[PBEsol+DMFT] FeRh4AuGa2 [P4/mmm]: maximum dynamically screened moment of a d shell in the paramagnetic state = 2.868 μB, maximum equal-time d-shell moment = 3.030 μB
[PBEsol+DMFT] Heusler AlCo₂Ta, Ni_Co, 1-in-16 replacement: maximum dynamically screened moment of a d shell in the paramagnetic state = 0.514 μB, maximum equal-time d-shell moment = 1.463 μB
[PBEsol+DMFT] Ni₄PtFe₃ [Pmmm, no. 47], neutral Va_Pt, supercell size: 32 atoms: maximum dynamically screened moment of a d shell in the paramagnetic state = 2.684 μB, maximum equal-time d-shell moment = 2.852 μB
[PBEsol+DMFT] MnFeSi2 [Fm-3m], Cu substituting for Mn, 1 in 8: maximum dynamically screened moment of a d shell in the paramagnetic state = 0.202 μB, maximum equal-time d-shell moment = 1.722 μB
[PBEsol+DMFT] CoLi₂GeS₄ [Pc, no. 7]: maximum dynamically screened moment of a d shell in the paramagnetic state = 2.779 μB, maximum equal-time d-shell moment = 2.829 μB
[PBEsol+DMFT] MnSe (manganese selenide) [P6₃/mmc, no. 194] (remark: not the ground state): maximum dynamically screened moment of a d shell in the paramagnetic state = 4.004 μB, maximum equal-time d-shell moment = 4.101 μB
[PBEsol+DMFT] Al₂GaCr [I4/mmm, no. 139], Co_Cr, 1-in-8 replacement: maximum dynamically screened moment of a d shell in the paramagnetic state = 1.926 μB, maximum equal-time d-shell moment = 2.616 μB
[PBEsol+DMFT] Co₄Ru₃NiSi₃Ge [Pm, no. 6]: maximum dynamically screened moment of a d shell in the paramagnetic state = 0.478 μB, maximum equal-time d-shell moment = 1.489 μB, ratio of the quasiparticle effective mass to the band mass = 1.542